First-principles data

When the (100) surface of PtPdSi (space group I-4m2) (10.1 Å film) is calculated with PBEsol (remark: doubtful), the specific surface energy is 1.5 J/m^2.

When the (10-10) surface of SiO2 (P3121) is measured, the surface energy is 1.03 J/m² (quartz, single crystal, (10-10) face, fracture surface energy, may include dissipation, double cantilever beam cleavage). We ran MACE-MPA-0 (machine-learned potential) on an alpha-quartz silica(10-10) slab (15.9 Å film) and found that its specific surface energy is 2.2 J/m^2.

When an ilmenite magnesium metastannate(11-20) slab (5.3 Å film) is calculated with PBE (remark: doubtful: it includes the strain energy of another functional's geometry), the specific surface energy is 1.4 J/m^2.

We ran r²SCAN on a Mg3 S1 Se1 Te1(11-20) slab (space group P3m1) (6.4 Å film) (remark: doubtful: it includes the strain energy of another functional's geometry) and found that its specific surface energy is 0.5 J/m^2.

When a rock-salt lead selenide(110) slab (17.6 Å film) is calculated with LDA (remark: doubtful: it includes the strain energy of another functional's geometry), the specific surface energy is 0.5 J/m^2.

We ran PET-MAD-S 1.6 (machine-learned potential) on the (11-20) surface of LiNbS3 (space group R3c) (12.6 Å film) and found that its specific surface energy is 0.3 J/m^2.

In experiments on Pd (fcc, Fm-3m), the mean surface energy is 2.1 J/m². We ran PET-MAD-S 1.6 (machine-learned potential) on a face-centered cubic palladium(001) slab (5.9 Å film) and found that its specific surface energy is 1.8 J/m^2.

We ran PBE on the (10-11) surface of 3R-CaSi2 (space group R-3m) (9.7 Å film) (remark: doubtful: it includes the strain energy of another functional's geometry) and found that its specific surface energy is 0.9 J/m^2.

We ran MACE-MPA-0 (machine-learned potential) on the (110) surface of CsRbSnBr6 (space group F-43m) (7.9 Å film) and found that its specific surface energy is 0.1 J/m^2.

When a Hf1 N2 Zr1(11-20) slab (space group P-6m2) (4.8 Å film) is calculated with PBE, the specific surface energy is 2.4 J/m^2.

When a C1 S1 Ta2(11-20) slab (space group R-3m) (14.6 Å film) is calculated with PBEsol, the specific surface energy is 2.3 J/m^2.

When a tetragonal tungsten disilicide(001) slab (15.7 Å film) is calculated with MACE-MPA-0 (machine-learned potential), the specific surface energy is 2.2 J/m^2.